compound  system  functional  remark  ¹¹⁵In isotropic hyperfine coupling constant [MHz]  principal hyperfine parameter A$_{ii}$ of ¹¹⁵In (smallest in magnitude) [MHz]  principal value of A(¹¹⁵In) with the second-largest magnitude [MHz]  ¹¹⁵In hyperfine interaction along the principal axis of strongest coupling [MHz]
a-InGaZnO$_4$ (low density, 5.24 g/cc)  In atom (neighbours O at 2.03, 2.12, 2.17 and 2.32 Å; nearest metal Zn at 2.96 Å; 1.89 Å from the defect) with the most spin in its sphere at an O vacancy (charge +1; the missing O was bonded to 1 In and 3 Zn; nearest metals In at 1.9 Å, Zn at 2.3 Å, Zn at 2.3 Å, Zn at 2.5 Å and Ga at 3.8 Å)  LAK on r²SCAN geometries  not checked against measurements; a learned potential made the glass; the isotropic part lacks core polarization; this form is never the stable one in HSE06  3029  2952  2959  3177